{"compound": "bare wurtzite ZnO(10-10)", "system": "ligand transfer O* + PF5 → O-PF4* + F*, which hands F to a top Zn atom (originally bonded to 3 O), 1.34 nm² cell", "method": "r2SCAN+rVV10", "length of the new F-Zn bond in the product [Å]": 2.04, "length of the new P-O bond in the product [Å]": 1.53}